formula & symmetry & case & theory & remark & result \\
\hline
Mn2FeAl & P4/mmm & on the lattice of Mn2FeGa & PBEsol+DMFT & - & largest long-lived d-shell local moment in the paramagnetic state 1.968 Bohr magnetons; maximum instantaneous local moment of a d shell 2.657 Bohr magnetons \\
tetragonal CaMnSn & P4/nmm, no. 129 & same cell size and shape as CaRhSn & PBEsol+DMFT & - & largest long-lived d-shell local moment in the paramagnetic state 3.566 Bohr magnetons; maximum instantaneous local moment of a d shell 3.691 Bohr magnetons \\
Zr3NbSi2C2 & P3m1 & - & PBEsol+DMFT & - & largest long-lived d-shell local moment in the paramagnetic state 0.134 Bohr magnetons; maximum instantaneous local moment of a d shell 1.696 Bohr magnetons; m*/m$_{band}$ 1.034 \\
orthorhombic CuV$_3$ & Cmmm, no. 65 & P = 20 GPa & PBEsol+DMFT & - & largest long-lived d-shell local moment in the paramagnetic state 0.183 Bohr magnetons; maximum instantaneous local moment of a d shell 1.874 Bohr magnetons; m*/m$_{band}$ 1.216 \\
manganese aluminum boride MAB phase & Cmmm, no. 65 & +1% strain applied along the [100] axis & PBEsol+DMFT & - & largest long-lived d-shell local moment in the paramagnetic state 0.491 Bohr magnetons; maximum instantaneous local moment of a d shell 1.877 Bohr magnetons; m*/m$_{band}$ 1.649 \\
TaNb2Al & P4/mmm & - & PBEsol+DMFT & - & largest long-lived d-shell local moment in the paramagnetic state 0.086 Bohr magnetons; maximum instantaneous local moment of a d shell 1.749 Bohr magnetons; m*/m$_{band}$ 1.086 \\
CrCu5 & P4/mmm & - & PBEsol+DMFT & not the ground state & largest long-lived d-shell local moment in the paramagnetic state 0.967 Bohr magnetons; maximum instantaneous local moment of a d shell 2.337 Bohr magnetons; m*/m$_{band}$ 1.573 \\
orthorhombic CoP$_2$RuY & F222, no. 22 & - & PBEsol+DMFT & - & largest long-lived d-shell local moment in the paramagnetic state 0.172 Bohr magnetons; maximum instantaneous local moment of a d shell 1.435 Bohr magnetons; m*/m$_{band}$ 1.195 \\